First-principles data

We ran vdW-DF-C09 on ordered Hf0.25Zr0.75P (P-3m1) (P-3m1 ordering, 5% unlike pairs) and found that its N(E) within ~0.4 eV of E_F is 0.304 states/eV per atom.